ordered K0.5Li0.5NbO3 (R3, no. 146)
functional: MACE-MPA-0+D3(BJ) (machine-learned potential)
remark: without LO-TO splitting
ω_max(Γ): 880 cm⁻¹

LiMnCrF6 (P42nm)
functional: PBE+U
ΔE_f: -3.08 eV per atom

ordered Cs0.5Rb0.5SnI3 (P4/mmm, no. 123)
functional: DFT-PBE
orientationally averaged effective hole mass (harmonic average): 0.051 m_e

ordered Ca0.5Sr0.5SnO3 (P4/mmm, no. 123), external pressure of 4 GPa
functional: PET-OMAD-S (machine-learned potential)
remark: without LO-TO splitting
ω_max(Γ): 836 cm⁻¹

CdAs2O6 (P-31m, no. 162), under biaxial strain of -0.75% in the (0001) plane
functional: DFT-PBEsol
lowest zone-centre optic mode frequency (negative when imaginary): 134.1 cm⁻¹
ε_∞ (isotropic average): 4.123
directionally averaged long-wavelength refractive index: 2.030
birefringence n_∥ − n_⊥ relative to the optic axis: -0.150

SnGe3Se8 (P-4)
functional: DFT-PBEsol
lattice parameter a: 5.806 Å
lattice constant c: 9.876 Å
density: 4.829 g/cc
mean nearest-neighbour distance: 2.389 Å

intermetallic MoCd3 (Pm-3m, no. 221)
functional: DFT-PBEsol
cell volume per atom: 18.1 Å³/atom

WTiO4 (Cmmm), -2% biaxial strain in the (010) plane
functional: DFT (LDA)
density of states within about 0.2 eV of the Fermi energy: 0.570 states/eV per atom